{"compound": "low-density amorphous InGaZnO4 (5.24 g/cm³)", "system": "Zn atom (bonded to 4 O; 3.96 Å from the defect) at an O vacancy holding one H (charge +1; as H on metal; the missing O was bonded to 2 In and 1 Ga; nearest metals In at 2.0 Å, Ga at 2.0 Å, In at 2.1 Å, Ga at 3.0 Å and In at 3.5 Å)", "method": "HSE06 on r²SCAN geometries", "remark": "such values missed their lab check; a learned potential made the glass", "QCC C_Q for Zn-67 [MHz]": 29.9}